Calculated properties

bare tetragonal SrTiO3(001), TiO2-ended, ordered monolayer of the amine C8H19N (R-NH2 → RNH2*, R = octyl), molecular coverage 3.3 nm⁻², 1 per periodic cell
functional: rev-vdW-DF2
remark: this kind of calculation missed its lab check
SAM thickness (uncoated surface's top atom to molecules' top atom, H atoms excluded): 7.9 Å

Ir(111) (clean surface), ordered monolayer of the phosphonic acid C6H7O3P (R-PO(OH)2 → RPO3H* + ½ H2, R = phenyl), molecular coverage 3.93 nm⁻², 2 per periodic cell
functional: rev-vdW-DF2
remark: this kind of calculation missed its lab check
SAM thickness (uncoated surface's top atom to molecules' top atom, H atoms excluded): 6.9 Å

bare AlN(10-10), ordered monolayer of the thiol C12H23F3S (R-SH → RS* + H*, R = 12,12,12-trifluorododecyl, H* on a surface anion), 4.32 molecules per nm², 2 per cell
functional: rev-vdW-DF2
remark: this kind of calculation missed its lab check
SAM thickness (uncoated surface's top atom to molecules' top atom, H atoms excluded): 14.6 Å

Ni(111) (clean surface), ordered monolayer of the thiol C11H22S (R-SH → RS* + ½ H2, R = undec-10-enyl), molecular coverage 4.81 nm⁻², 1 per periodic cell
functional: rev-vdW-DF2
remark: this kind of calculation missed its lab check
SAM thickness (uncoated surface's top atom to molecules' top atom, H atoms excluded): 13.3 Å

clean rutile SnO<sub>2</sub>(110), ordered monolayer of the amine C10H6F17N (R-NH2 → RNH2*, R = 1H,1H,2H,2H-perfluorodecyl), molecular coverage 2.33 nm⁻², 1 per periodic cell
functional: rev-vdW-DF2
remark: this kind of calculation missed its lab check; sensitive to the slab's thickness
SAM thickness (uncoated surface's top atom to molecules' top atom, H atoms excluded): 9.2 Å

pristine (001) facet of monoclinic-phase ZrO<sub>2</sub>, ordered monolayer of the sulfonic acid C18H38O3S (R-SO3H → RSO3* + H*, R = octadecyl, H* on a surface anion), molecular coverage 3.73 nm⁻², 1 per periodic cell
functional: rev-vdW-DF2
remark: this kind of calculation missed its lab check
SAM thickness (uncoated surface's top atom to molecules' top atom, H atoms excluded): 17.0 Å

bare hexagonal La2O3(0001), ordered monolayer of the sulfonic acid C6H6O3S (R-SO3H → RSO3* + H*, R = phenyl, H* on a surface anion), 4.99 molecules per nm², 2 per cell
functional: rev-vdW-DF2
remark: this kind of calculation missed its lab check; includes a rearrangement of the surface
SAM thickness (uncoated surface's top atom to molecules' top atom, H atoms excluded): 6.6 Å

hydroxylated α-Al2O3(1-102), with 4.1 terminal OH and 4.1 bridging OH per nm², ordered monolayer of the aminosilane C12H29NSi (O-H* + R-SiMe2(NMe2) → O-SiMe2R* + HNMe2, R = octyl), 2.05 molecules per nm², 1 per cell
functional: rev-vdW-DF2
remark: this kind of calculation missed its lab check
SAM thickness (uncoated surface's top atom to molecules' top atom, H atoms excluded): 5.9 Å

clean MgO(100), ordered monolayer of the phosphonic acid C12H27O3P (R-PO(OH)2 → RPO3H* + H*, R = dodecyl, H* on a surface anion), molecular coverage 3.25 nm⁻², 2 per periodic cell
functional: rev-vdW-DF2
remark: this kind of calculation missed its lab check
SAM thickness (uncoated surface's top atom to molecules' top atom, H atoms excluded): 12.5 Å

Ag(111) (clean surface), ordered monolayer of the alkyne C12H5F17 (R-C≡CH → RCC* + ½ H2, R = 1H,1H,2H,2H-perfluorodecyl), molecular coverage 2.78 nm⁻², 1 per periodic cell
functional: rev-vdW-DF2
remark: this kind of calculation missed its lab check
SAM thickness (uncoated surface's top atom to molecules' top atom, H atoms excluded): 12.2 Å

bare Pt(111), ordered monolayer of the alcohol C4H10O (R-OH → RO* + ½ H2, R = butyl), 5 molecules per nm², 1 per cell
functional: rev-vdW-DF2
remark: this kind of calculation missed its lab check
SAM thickness (uncoated surface's top atom to molecules' top atom, H atoms excluded): 6.0 Å

clean ZrN(100), ordered monolayer of the amine C8H19N (R-NH2 → RNH2*, R = octyl), molecular coverage 3.18 nm⁻², 1 per periodic cell
functional: rev-vdW-DF2
remark: this kind of calculation missed its lab check
SAM thickness (uncoated surface's top atom to molecules' top atom, H atoms excluded): 8.1 Å

clean θ-TaN(0001) (Ta-terminated), ordered monolayer of the carboxylic acid C9H18O2 (R-COOH → RCOO* + ½ H2, R = octyl), molecular coverage 4.48 nm⁻², 1 per periodic cell
functional: rev-vdW-DF2
remark: this kind of calculation missed its lab check; a carboxylate has bent over, and binds through its carbon too
SAM thickness (uncoated surface's top atom to molecules' top atom, H atoms excluded): 9.8 Å

Ta(110) (clean surface), ordered monolayer of the amine C8H19N (R-NH2 → RNH2*, R = octyl), molecular coverage 5.21 nm⁻², 2 per periodic cell
functional: rev-vdW-DF2
remark: this kind of calculation missed its lab check
SAM thickness (uncoated surface's top atom to molecules' top atom, H atoms excluded): 11.9 Å

Cu(110) (clean surface), ordered monolayer of the phosphonic acid C8H19O3P (R-PO(OH)2 → RPO3H* + ½ H2, R = octyl), molecular coverage 4.46 nm⁻², 2 per periodic cell
functional: rev-vdW-DF2
remark: this kind of calculation missed its lab check
SAM thickness (uncoated surface's top atom to molecules' top atom, H atoms excluded): 10.6 Å

clean RuAl(110), ordered monolayer of the carboxylic acid C13H26O2 (R-COOH → RCOO* + ½ H2, R = dodecyl), molecular coverage 3.99 nm⁻², 1 per periodic cell
functional: rev-vdW-DF2
remark: this kind of calculation missed its lab check; r2SCAN+rVV10's magnetism here may be an artefact
SAM thickness (uncoated surface's top atom to molecules' top atom, H atoms excluded): 13.9 Å

clean β-Mo<sub>2</sub>N(001), ordered monolayer of the amine C18H39N (R-NH2 → RNH2*, R = octadecyl), molecular coverage 5.54 nm⁻², 1 per periodic cell
functional: rev-vdW-DF2
remark: this kind of calculation missed its lab check; r2SCAN+rVV10's magnetism here may be an artefact
SAM thickness (uncoated surface's top atom to molecules' top atom, H atoms excluded): 23.3 Å

clean β-Ga<sub>2</sub>O<sub>3</sub>(010), ordered monolayer of the thiol C4H10S (R-SH → RS* + H*, R = butyl, H* on a surface anion), molecular coverage 1.46 nm⁻², 1 per periodic cell
functional: rev-vdW-DF2
remark: this kind of calculation missed its lab check
SAM thickness (uncoated surface's top atom to molecules' top atom, H atoms excluded): 3.8 Å

bare Co(0001), ordered monolayer of the phosphonic acid C12H24F3O3P (R-PO(OH)2 → RPO3H* + ½ H2, R = 12,12,12-trifluorododecyl), 4.76 molecules per nm², 1 per cell
functional: rev-vdW-DF2
remark: this kind of calculation missed its lab check
SAM thickness (uncoated surface's top atom to molecules' top atom, H atoms excluded): 16.9 Å

Nb(110) (clean surface), ordered monolayer of the amine C4H11N (R-NH2 → RNH2*, R = butyl), molecular coverage 5.21 nm⁻², 2 per periodic cell
functional: rev-vdW-DF2
remark: this kind of calculation missed its lab check
SAM thickness (uncoated surface's top atom to molecules' top atom, H atoms excluded): 7.3 Å

clean wz-ZnO(10-10) surface, ordered monolayer of the phosphonic acid C12H24F3O3P (R-PO(OH)2 → RPO3H* + H*, R = 12,12,12-trifluorododecyl, H* on a surface anion), molecular coverage 3.98 nm⁻², 2 per periodic cell
functional: rev-vdW-DF2
remark: this kind of calculation missed its lab check; protons moved, so the layer isn't quite the equation's product
SAM thickness (uncoated surface's top atom to molecules' top atom, H atoms excluded): 15.3 Å

clean GaN(10-10), ordered monolayer of the amine C12H27N (R-NH2 → RNH2*, R = dodecyl), molecular coverage 3.04 nm⁻², 1 per periodic cell
functional: rev-vdW-DF2
remark: this kind of calculation missed its lab check; protons moved, so the layer isn't quite the equation's product
SAM thickness (uncoated surface's top atom to molecules' top atom, H atoms excluded): 9.7 Å

clean rutile TiO<sub>2</sub>(110), ordered monolayer of the thiol C7H8S (R-SH → RS* + H*, R = benzyl, H* on a surface anion), molecular coverage 2.61 nm⁻², 1 per periodic cell
functional: rev-vdW-DF2
remark: this kind of calculation missed its lab check; sensitive to the slab's thickness
SAM thickness (uncoated surface's top atom to molecules' top atom, H atoms excluded): 4.3 Å

clean RuO<sub>2</sub>(110), ordered monolayer of the thiol C18H38S (R-SH → RS* + H*, R = octadecyl, H* on a surface anion), molecular coverage 5.1 nm⁻², 2 per periodic cell
functional: rev-vdW-DF2
remark: this kind of calculation missed its lab check; r2SCAN+rVV10's magnetism here may be an artefact; without spin, though the layer may be magnetic
SAM thickness (uncoated surface's top atom to molecules' top atom, H atoms excluded): 22.7 Å

clean TiN(100), ordered monolayer of the carboxylic acid C19H38O2 (R-COOH → RCOO* + ½ H2, R = octadecyl), molecular coverage 4.48 nm⁻², 2 per periodic cell
functional: rev-vdW-DF2
remark: this kind of calculation missed its lab check
SAM thickness (uncoated surface's top atom to molecules' top atom, H atoms excluded): 21.2 Å

bare CoSi2(111), ending in a Si-Co-Si trilayer, ordered monolayer of the amine C12H27N (R-NH2 → RNH2*, R = dodecyl), molecular coverage 3.28 nm⁻², 2 per periodic cell
functional: rev-vdW-DF2
remark: this kind of calculation missed its lab check
SAM thickness (uncoated surface's top atom to molecules' top atom, H atoms excluded): 10.7 Å

bare Mo(110), ordered monolayer of C6H6O (R-OH → RO* + ½ H2, R = phenyl), 3.58 molecules per nm², 1 per cell
functional: rev-vdW-DF2
remark: this kind of calculation missed its lab check; a ring has leant over, and binds through its carbons
SAM thickness (uncoated surface's top atom to molecules' top atom, H atoms excluded): 3.9 Å